formula, symmetry, case, functional, remark, result
single gas-phase pair of neutral Mo and Xe atoms, -, "lowest-energy electronic solution found, vs. two non-interacting atoms", scalar-relativistic CCSD(T), not checked against measurements, interaction energy (1.4 Å apart) 60.57 eV; interaction energy (1.5 Å apart) 41.20 eV; interaction energy (1.6 Å apart) 28.12 eV; interaction energy (1.8 Å apart) 13.23 eV; interaction energy (2 Å apart) 6.369 eV; interaction energy (2.4 Å apart) 1.622 eV
electron-impact fragmentation of TaHF4 gas into the cation TaHF3⁺ and the atomic anion F⁻, -, -, CCSD(T)//ωB97X-D3(BJ), not checked against measurements, thermochemical threshold energy at 0 K 10.38 eV
boron monophosphide, F-43m, "30° Shockley partial, Burgers vector 1/6⟨112⟩, line along ⟨110⟩, glide plane (111), core structure: shuffle set, without the glide set's core column, dipole array with cores 15 Å apart", dielectric-dependent r²SCAN hybrid on r²SCAN geometries, the same calculation in r2SCAN missed its lab check; the structures' cores lie at unlike spacings, core energy above that of the lowest structure in r2SCAN (mean of the B and P cores) 0.740 eV/Å
bare Cu(100), -, "ordered monolayer of the thiol C12H23F3S (R-SH → RS* + ½ H2, R = 12,12,12-trifluorododecyl), 4.51 molecules per nm², 2 per cell", rev-vdW-DF2, not checked against measurements, work function of the uncoated surface 4.81 eV
gas-phase reaction RuO4 → RuO2 + O2, -, -, optB88-vdW//PBE0-D3(BJ), not checked against measurements, reaction enthalpy at 298 K 416.1 kJ/mol
ion-pair production in the gas phase (e + HNCO → CO⁺ + NH⁻ + e), -, parent molecule: isocyanic acid, ωB97M-V//ωB97X-D3(BJ), not checked against measurements, thermochemical threshold energy at 0 K 17.65 eV
O vacancy near the amorphous HfO2/amorphous In3GaZn2O8 interface, -, "layer: amorphous In3GaZn2O8, distance from interface 1: 2.5 Å, bonded atoms: 3 In + 1 Zn, Fermi level: VBM of a-In3GaZn2O8, reference: O2 molecules", r2SCAN meta-GGA, one site in one model; a lower structure may be missing; not checked against measurements, formation energy (charge +2) 0.85 eV
"β-Si3N4(0001) carrying OH at 6.0 per nm² and NH at 6.0 per nm², with 6.0 OH per nm² converted to Cl", -, 1.50 nm² slab cell, HSE06//r²SCAN+rVV10, the starting surface has a lower form, shift of the vacuum level from the unmodified surface (against the potential deep in the slab) -0.13 eV